## amorphous InGaO_x (In/Ga = 1/1), Ga atom (bonded to 4 O at 1.81 to 1.89 Å), defect-free, quenched sample 3
r2SCAN with semicore states results
remark: such values missed their lab check; a learned potential made the glass
gallium-71 quadrupolar coupling C_Q: -23.6 MHz

## gaseous HfCp(NH2), name: amido(cyclopentadienyl)hafnium
ωB97M-V//ωB97X-D3(BJ) results
remark: spin-contaminated
singlet–triplet electronic energy gap (ET − ES): 0.35 eV

## Ni(111)-adsorbed Si(CH3)(OC(CH3)(CHC(CH3)(O)))
rev-vdW-DF2 results
net adsorbate charge (Bader partitioning of the electron density): -0.14 e
change in work function due to adsorption of one adsorbate per 0.85 nm²: -1.06 eV
highest-frequency harmonic mode of the adsorbate: 3049 cm-1

## amorphous In-Ga-Zn-O (In:Ga:Zn = 1:3:2), Zn atom (bonded to 4 O; 3.38 Å from the defect) at interstitial H (charge +1; as a hydroxyl; nearest metals Ga at 2.3 Å, Zn at 2.4 Å, Ga at 3.3 Å, Zn at 3.3 Å and Zn at 3.4 Å)
r²SCAN results
remark: such values missed their lab check; a learned potential made the glass
⁶⁷Zn C_Q: -7.7 MHz
quadrupole asymmetry parameter η: 0.46

## amorphous In-Ga-Zn oxide (In:Ga:Zn = 3:1:1), Ga atom (bonded to 5 O at 1.92 to 2.06 Å), defect-free, quenched sample 2
HSE06 on r2SCAN geometries results
remark: such values missed their lab check; a learned potential made the glass
gallium-71 quadrupolar coupling C_Q: 9.8 MHz

## a 6-atom Cu cluster on Ta(110), lowest form found, unreacted with the surface
r2SCAN+rVV10 results
remark: this method missed its lab check
energy gain per atom on clustering of isolated adatoms (positive if clustering is favourable): 0.12 eV
energy cost of splitting off one atom as an isolated adatom: 0.22 eV
per-atom energy with the bulk metal as zero: -0.08 eV
per-atom atomisation energy of the adsorbed cluster into gas-phase atoms, leaving the clean slab: 4.22 eV
energy to split into supported clusters of 4 and 2 atoms: 0.24 eV
energy to split into supported clusters of 3 and 3 atoms: 0.22 eV

## cyclo[CCCHCHCHCH] adsorbed on Ir(111)
rev-vdW-DF2 results
net adsorbate charge (Bader partitioning of the electron density): -0.25 e
change in work function due to adsorption of one adsorbate per 1.03 nm²: -0.88 eV
highest-frequency harmonic mode of the adsorbate: 3098 cm-1

## the gas-phase dissociative ionization e⁻ + TaOF → TaF + O⁺ + 2 e⁻
ωB97M-V//ωB97X-D3(BJ) results
remark: not checked against measurements; spin-contaminated
0 K thermochemical threshold energy: 21.45 eV

## reactant complex (RC) of the protolysis SiCl4(g) + N2H4(g) → SiCl3NHNH2(g) + HCl(g), singlet
ωB97X-D3(BJ) results
separation of the hydrogen and chlorine atoms between which the reaction forms a bond: 2.57 Å
Mayer bond index of the H-Cl bond that the reaction creates: 0.04

## O vacancy decorated with 2 F atoms near the amorphous Al2O3/amorphous InGaZn4O7 interface, 1.9 Å into the amorphous Al2O3 from interface 1
HISS results
remark: one site in one model; the glass itself may hold the carrier; the same calculation in HSE06 missed its lab check
trap energy ET − EV for the +2/+1 transition, with respect to the a-InGaZn4O7 valence band: 0.91 eV

## adsorbate-free Ru (0001) facet, surface Ru atom (bonded to 9 Ru, and to Cl of the adsorbate; level with the adsorbate-free surface's top heavy atom; one of 6 alike) beside reacted GaCl3 (split into ClGa (on Ru) and 2 × Cl (on Ru)), coverage 0.99 per nm²
r2SCAN ΔSCF on r2SCAN+rVV10 geometries results
remark: its lab check passed, but had no case like this; other products may be lower
EB(Ru 3d5/2) (EF = 0, calibrated to one experimental line): 279.74 eV
Ru 3d5/2 BE shift from the substrate signal: -0.25 eV
initial-state contribution to the Ru 3d5/2 core-level shift relative to the substrate peak: -0.20 eV
final-state contribution to the Ru 3d5/2 core-level shift relative to the substrate peak: -0.05 eV

## CuAl in C2/m, interstitial F, cell with β = 125°
PBEsol results
remark: not checked against measurements
E_f − E_f,min for F sites, Cu-rich limit bounded by zero native defect formation energy: 0.19 eV
E_f − E_f,min for F sites, Al-rich limit bounded by zero native defect formation energy: 0.66 eV
ΔEf relative to the most stable F site (midpoint chemical potentials): 0.43 eV

## sulfur ingress at the Ni/Si-terminated (111) face of NiSi, axes b < a < c, 1.3 S atoms/nm², from its most stable site on the surface to that up to 2.15 Å deep
rev-vdW-DF2 results
remark: not checked against measurements; rough, as the saddle is mainly a motion of other atoms; the saddle leads to a state with a displaced host atom
ZPE(TS) − ZPE(IS): 0 eV
pre-exponential factor at 300 °C: 1.9e+12 s⁻¹

## a-InGaZnO4 (cooling rate 270 K/ps), H atom (neighbours Ga at 1.51 Å (which has 3 O); nearest O at 2.24 and 2.64 Å) at an O vacancy holding one H (charge -1; as H on metal; the missing O was bonded to 2 In and 1 Ga; nearest metals Zn at 1.7 Å, In at 2.0 Å, In at 2.5 Å, Zn at 3.0 Å and Ga at 3.5 Å)
HSE06 on r2SCAN geometries results
remark: such values missed their lab check, which had only other elements; a learned potential made the glass; it may ionize in a larger cell; metals trap two of the electrons, and in HSE06 such forms are almost never as stable as charge +1
nuclear quadrupole coupling constant C_Q of ²H: 0.096 MHz
quadrupole asymmetry parameter η: 0.05

## bare W(110), reaction HfCp(NMe2)3 → C11H22HfN3* + H* (by C-H scission; HfCp(NMe2)3 = (cyclopentadienyl)tris(dimethylamido)hafnium) at a full inhibitor layer of butanethiol (bound by BuSH → C4H9* + S* + ½ H2; 2.7 per nm²), less one molecule per cell,, 1.48 nm² cell
optB88-vdW//r2SCAN+rVV10 results
remark: not checked against measurements; an unconfirmed saddle
ETS relative to the separated reactants: -0.94 eV
activation energy from the adsorbed state: 0.34 eV
shift of the transition-state energy by the inhibitor, inhibited less uninhibited surface, each at its best site: 1.58 eV

## orthorhombic WB
RPBE + Boltzmann transport results
remark: the same calculation in r2SCAN missed its lab check
ρph along the a axis at 373 K: 24.0 micro-ohm cm
phonon-limited electrical resistivity along b at 373 K: 18.3 micro-ohm cm
electron-phonon resistivity at 373 K along [001]: 17.0 micro-ohm cm
phonon-limited electrical resistivity at 373 K, averaged over directions: 19.3 micro-ohm cm

## Ag in place of one Rh atom 0.2 Å below the Al/Rh-terminated RhAl(110) surface
rev-vdW-DF2 results
remark: this method missed its lab check on pure metals
substitutional formation energy E_form (Ag supplied by solid silver, Rh removed to solid rhodium): 1.00 eV
segregation energy ΔE_seg referenced to a like site 4.3 Å beneath the surface (negative values favour this site): -1.46 eV

## Al3Sc in Pm-3m, F_i, under 1 bar each of HF and H2, if no compound forms
r2SCAN+rVV10 on rescaled r2SCAN geometries results
remark: not checked against measurements
log₁₀ ceq (dissolved F atoms per host atom, T = 100 °C): -12.2
log₁₀ ceq (dissolved F atoms per host atom, T = 400 °C): -8.5
log₁₀ ceq (dissolved F atoms per host atom, T = 800 °C): -6.6

## the gas-phase reaction SiH2I2 + NH3 → SiH2I(NH2) + HI
ωB97M-V//PBE0-D3(BJ) results
ΔH_rxn at 298 K: 13.2 kJ mol⁻¹
free energy change ΔG for the reaction at 298 K, 1 bar: 12 kJ mol⁻¹
free energy change ΔG for the reaction at 500 K, 1 bar: 11 kJ mol⁻¹
free energy change ΔG for the reaction at 700 K, 1 bar: 9 kJ mol⁻¹

## gas-phase dissociative electron attachment e⁻ + GaMe2(hfac) → GaMe2⁻ + hfac, hfac: hexafluoroacetylacetonato
B2GP-PLYP-D3(BJ)//ωB97X-D3(BJ) results
remark: not checked against measurements
0 K thermochemical threshold energy: 4.21 eV

## Ti(N(CH3)2)2(NH)Cl2 adsorbed on N/Ti-terminated TiN(100)
rev-vdW-DF2 results
longest Ti-Cl bond length in the adsorbate: 2.58 Å

## the gas-phase reaction BMe2(NHtBu) → BMe2(NH2) + Me2C=CH2
transition-state theory on r2SCAN-D4//PBE0-D3(BJ) results
remark: not checked against measurements
log10(k∞/s⁻¹) at 200 °C: -20.0
log10(k∞/s⁻¹) at 300 °C: -14.1
log10(k∞/s⁻¹) at 400 °C: -9.9

## monoclinic Ga2O3, Si_Ga–H_i complex, charge 0, at a 4-fold site of Ga, C1 symmetry, local vibrational mode: the 5th highest of 5, mainly a stretch of O-Si
r²SCAN results
remark: may lie within the host's longitudinal optical band
mode kinetic energy fraction on O at 1.70 Å from the defect Si atom (higher value of 2 such neighbors): 0.31
fractional contribution of the defect's silicon atom to the kinetic energy of the mode: 0.17
mode kinetic energy fraction on O at 1.70 Å from the defect Si atom (lower value of 2 such neighbors): 0.07
fractional contribution to the kinetic energy of the mode from one oxygen atom located 1.73 Å from the defect silicon: 0.02

## gas-phase dissociation GaMe2(SMe) → GaMe2 + SMe
CCSD(T)//ωB97X-D3(BJ) results
remark: not checked against measurements
BDE(0 K): 3.65 eV

## β-ZrF4(100) bearing one additional ZrF4 unit, reaction Zr* + 4 F* + 3 HCl(g) → ZrFCl3(g) + 3 HF(g) at the added Zr atom (originally bonded to 6 F), 1.54 nm² cell
RPBE//r2SCAN+rVV10 results
remark: r2SCAN+rVV10 missed its lab check on which materials etch
energy change of the overall reaction per etched atom: 0.52 eV

## HfSiO4 in I41/amd, B on O's site
r²SCAN results
Bader charge on B for defect charge state q = +5: 2.43 e
Bader charge on B for defect charge state q = +3: 1.60 e
Bader charge on B for defect charge state q = +2: 0.42 e
Bader charge on B for defect charge state q = +1: -0.15 e
Bader charge on B for defect charge state q = 0: -0.89 e
Bader charge on B for defect charge state q = -1: -1.52 e

## OH adsorbed on hydroxylated monoclinic HfO2(-111), with 2.3 terminal OH and 2.3 bridging OH per nm², coverage 0.76 per nm², intact
HSE06-D3//r2SCAN+rVV10 results
remark: not checked against measurements
adsorption energy (negative if bound): -1.40 eV

## C2H6(ads) → C2H5(ads) + H(ads) on Si-terminated tetragonal WSi2(112)
harmonic transition-state theory on rev-vdW-DF2 results
remark: this method missed its lab check on barriers
log10 of the rate constant of the forward reaction in s⁻¹ at 200 °C: -1.2
log10 of the rate constant of the forward reaction in s⁻¹ at 300 °C: 1.0
log10 of the rate constant of the forward reaction in s⁻¹ at 400 °C: 2.5
log10(k_rev/s⁻¹) at 300 °C, per site at unit coverages: -5.6
reactive sticking coefficient at 300 °C (log10): -11.0

## AlN(0001) with three NH2 and one NH3 per four surface Al atoms, (cyclopentadienyl)tris(dimethylamido)hafnium adsorbed, 1.00 nm² cell, gas at 10 Pa
transition-state theory on r2SCAN+rVV10 results
remark: not checked against measurements; the polar slab has an unscreened field
log10 of the equilibrium fractional coverage of the molecular (non-dissociated) precursor state at 250 °C, ignoring its reactions: -8.5

## SiO2(101) (α-cristobalite, single SiOH: 4.9 nm⁻²), C atom (in C13H17HfO; bonded to H, 2 C and Hf; one of 8 alike) of the adsorbed product of the step O-H* + Hf(MeCp)2Me(OMe) → O-Hf(MeCp)2(OMe)* + CH4, coverage 0.61 per nm²
r2SCAN on r2SCAN+rVV10 geometries results
remark: the product may have lower forms
net Bader charge of the carbon atom in the ground state: -0.31 e
q_Bader(C) with the core hole (hole charge included): -1.29 e
increase in the adsorbate's Bader electron population with the core hole (an overestimate of the charge transfer): 0.10
difference between the highest and lowest initial-state C 1s shifts of like atoms: 0.34 eV

## CoSi2 in Fm-3m, fluorite-type structure, in biaxial tension in (100), equal strains in the plane, free along its normal
r²SCAN results
remark: past the first instability in r2SCAN
stored elastic energy when biaxially strained by 26%: 953.8 meV per atom
stored elastic energy when biaxially strained by 28%: 1065.5 meV per atom
stored elastic energy when biaxially strained by 30%: 1176.8 meV per atom

## bare C54-TiSi2(001), dicarbonyl(methylcyclopentadienyl)(nitrosyl)molybdenum adsorbed, 1.57 nm² cell
optB88-vdW//r2SCAN+rVV10 results
remark: not checked against measurements; the adsorbed molecule has a nearly broken bond; the slab has a lower form
energy change on adsorption of the intact molecule (negative if bound): -4.21 eV